Calculated properties

r²SCAN gives Pd incorporated on the Al sublattice in ordered Sc0.125Al0.875N (space group Cm, monoclinic) (atomically ordered alloy, substitution at the 2a Wyckoff site, 4 neighbouring N atoms, average site–N distance 1.91 Å) a nearest-neighbor Pd-N distance (charge state -3) of 2.23 angstrom and an off-center displacement of Pd (charge state -3) of 0.42 angstrom.
HSE06 gives Pd incorporated on the C sublattice in Si2CN4 (silicon carbodiimide nitride) (space group Aea2, orthorhombic) a nearest-neighbor Pd-N distance (charge state +2) of 1.87 angstrom, an off-center displacement of Pd (charge state +2) of 1.40 angstrom, a nearest-neighbor Pd-N distance (charge state +1) of 1.84 angstrom, an off-center displacement of Pd (charge state +1) of 1.31 angstrom, a nearest-neighbor Pd-N distance (charge state 0) of 1.89 angstrom and an off-center displacement of Pd (charge state 0) of 1.31 angstrom.